Compound & Symmetry & System & Method & Remark & Result \\
\hline
intermetallic FeCoAl$_2$ & Pmma & $\mathrm{Sn_{Al}}$ center (next to 2 Co and 6 Fe), site fraction 1/16 & r2SCAN+rVV10 & doubtful: it includes the strain energy of another functional's geometry & substitution energy E$_{sub}$ 1.35 eV \\
α-PbO2-type GeO$_2$ & - & $\mathrm{Bi_{Ge}}$ center, site fraction 1/8 & WC & doubtful: it includes the strain energy of another functional's geometry & substitution energy E$_{sub}$ 3.72 eV \\
Sc3Ag3Te2Se4 & C2/m & - & r²SCAN & - & average volume per atom 23.4 Å³ per atom \\
Y2Au4ZnGa3 & P-4m2 & neutral Ga vacancy (5-fold site), 30-atom cell & BEEF-vdW & - & density of states N(E) averaged over approximately E$_F$ ± 0.4 eV 0.521 states/eV per atom \\
(001)-oriented intermetallic Pd$_5$Ag$_2$ surface & C2/c & 3.6 Å slab & r²SCAN & - & average nearest-neighbor distance 2.657 Å; height difference between the highest and lowest nuclei in the film 2.674 Å; separation of the closest pair of atoms 2.628 Å \\
(010)-oriented intermetallic ScNiGa$_2$ surface & Cmcm & 4.7 Å slab & GGA-PBEsol & doubtful & density of states N(E) averaged over approximately E$_F$ ± 0.2 eV 0.824 states/eV per atom \\
(110)-oriented intermetallic CaZnIn$_4$ surface & Cmcm & 13.0 Å slab & r²SCAN & - & average nearest-neighbor distance 2.889 Å; height difference between the highest and lowest nuclei in the film 12.22 Å; separation of the closest pair of atoms 2.722 Å \\
Ba3ZrTi2O9 & Amm2 & neutral Zr interstitial, 30-atom cell, from the pure elements & SevenNet-0 (machine-learned potential) & - & energy of formation 5.66 eV \\
CoAsO$_4$ & C2/m & 2D form, 4-layer & r2SCAN+D3(BJ) & - & electron effective mass 0.85 m0 \\
magnesium cadmium selenide MgCd$_2$Se$_3$ & P$\bar{3}$m1 & (11$\bar{2}$0)-oriented surface, 7.9 Å slab & GGA-PBEsol & - & surface energy γ 0.58 J m⁻² \\
scandium zinc cadmium silicide Sc$_6$Zn$_4$CdSi & Cmmm & - & r²SCAN & - & density 4.939 g/cm³; average nearest-neighbor distance 2.828 Å; a-axis length 4.713 Å; lattice parameter b 14.24 Å; lattice parameter c 6.730 Å; average distance between Zn and its 8 nearest neighbours 2.898 Å \\
yttrium zirconium phosphide Y$_2$ZrP$_3$ & I4/mmm & (100)-oriented surface, 3.9 Å slab & GGA-PBEsol & - & density of states N(E) averaged over approximately E$_F$ ± 0.2 eV 0.284 states/eV per atom \\
(11$\bar{2}$0)-oriented intermetallic Ni$_2$Ag$_2$In$_5$Bi surface & P3m1 & 6.8 Å slab & r²SCAN & - & average nearest-neighbor distance 2.596 Å; height difference between the highest and lowest nuclei in the film 5.511 Å; separation of the closest pair of atoms 2.477 Å \\
barium platinum antimonide BaPt$_2$Sb$_2$ & C2/m & (110)-oriented surface, 14.3 Å slab & vdW-DF2 & - & density of states N(E) averaged over approximately E$_F$ ± 0.2 eV 0.491 states/eV per atom \\
intermetallic HfCoAl$_5$ & P4/mmm & $\mathrm{V_{Hf}}^{0}$ center, 28-atom host supercell & rSCAN & - & density of states N(E) averaged over approximately E$_F$ ± 0.4 eV 0.313 states/eV per atom \\
cobalt zirconium germanide Co$_2$ZrGe$_2$ & I4/mmm & (100)-oriented surface, 5.7 Å slab & HISS+SOC & doubtful: the cells may be in different spin or electronic states, so their differences needn't come from the stated change & E$_{vac}$ − E$_F$ 4.54 eV \\
(10$\bar{1}$0)-oriented intermetallic Ru$_3$Ir$_2$Co surface & P$\bar{3}$m1 & 6.9 Å slab & r2SCAN+rVV10 & - & magnetic moment per atom 0.47 μB per atom \\
hafnium tantalum nitride HfTa$_3$N$_6$ & P2$_1$/m & $\mathrm{V_{N}}^{0}$ center (site 5 of 6), 40-atom host supercell & r²SCAN & - & density of states N(E) averaged over approximately E$_F$ ± 0.4 eV 0.206 states/eV per atom \\
lanthanum nickel nitride La$_2$NiN$_2$ & I4/mmm & $\mathrm{V_{N}}^{0}$ center, 25-atom host supercell & HSE06 & - & density of states N(E) averaged over approximately E$_F$ ± 0.4 eV 0.169 states/eV per atom \\
(10$\bar{1}$0)-oriented intermetallic Sc$_3$RuCo$_2$Sn$_3$ surface & P$\bar{6}$2m & 12.8 Å slab & r²SCAN & doubtful: it includes the strain energy of another functional's geometry & surface energy γ 1.60 J m⁻² \\
vanadium chromium aluminum carbide V$_3$CrAl$_2$C$_2$ & P3m1 & - & SevenNet-l3i5 (machine-learned potential) & - & bulk modulus B$_0$ 167 GPa \\
HfTaS₂Se₂ & Cm, No. 8 & bismuth at the selenium position (next to 3 Ta), 1-in-12 replacement & rVV10 & - & density of states N(E) averaged over approximately E$_F$ ± 0.4 eV 0.378 states/eV per atom \\
intermetallic NbCuAl$_2$ & P4/mmm & $\mathrm{V_{Al}}^{0}$ center, 32-atom cell, μ$_i$ = μ$_i$(pure element) & HSE06 & doubtful: it includes the strain energy of another functional's geometry & energy of formation 2.92 eV \\
Mo3ReS4Se4 & Imm2 & W substituting for Mo (next to 4 S and 2 Se), 1 in 6 & LDA & doubtful: the average over energy may be far from the value at the Fermi level itself, and can even change the other way & density of states N(E) averaged over approximately E$_F$ ± 0.4 eV 0.236 states/eV per atom \\